Simulation summary

* bare C54-TiSi2(001) vs. a-SiO2 (4.1 OH/nm²), initial uptake of HfCl4 after the inhibitor trimethoxy(propyl)silane (100 Pa; a full layer wherever it stays), precursor at 10 Pa: transition-state theory on r2SCAN+rVV10 (no better than guessing on published processes) (remark: this method missed its lab check on sticking probabilities; first steps on ideal surfaces, not a film's selectivity; one patch of a glass that a learned potential made; the slab has a lower form; this approach missed its lab check on selectivity; uptake on TiSi2(001) is rough) log10 of the uptake rate on TiSi2(001) over that on SiO2 (150 °C) 0.0, log10 of the uptake rate on TiSi2(001) over that on SiO2 (250 °C) 0.0, log10 of the uptake rate on TiSi2(001) over that on SiO2 (350 °C) 0.0